DFT-PBEsol run on Pb₃Sn₃S₅Se [#8], -4.5% biaxial strain parallel to (001) finished: mean in-plane stress, positive in tension = -3.380 GPa